{"formula": "diamond cubic silicon", "case": "antimony–vacancy pair (V_{Si}–Sb_{Si}), charge -2, spin 1/2, about D3d symmetry, nucleus: Si with 4 Si at 2.36 to 2.38 Å, 3.95 Å from the atom with the most spin, mean of 6 alike", "xc": "r²SCAN on HSE06 geometries", "remark": "probably depends on the cell's size; sensitive to the k-mesh; rough, as it's sensitive to the k-mesh; the isotropic part lacks core polarization", "A_iso(²⁹Si) [MHz]": -6.89, "²⁹Si anisotropic hyperfine parameter b (with A∥ = a + 2b) [MHz]": -1.13}